Calculated properties

| formula | symmetry | case | theory | lowest Γ-point phonon frequency excluding acoustic modes (imaginary reported as negative) [cm⁻¹] |
|---|---|---|---|---|
| palladium ditelluride | P3̄m1 | (0001) biaxial strain, ε = +1% | MACE-MPA-0 (machine-learned potential) | 59.42 |
| EuGe2-type calcium disilicide | - | - | r2SCAN | 180.1 |
| SrMg₂CO | P3m1 | (101̄0) biaxial strain, ε = -0.8% | SevenNet-0 (machine-learned potential) | 130.1 |
| CuPt-ordered GaAlAs₂ | R3m | - | GFN1-xTB (tight binding) | 44.01 |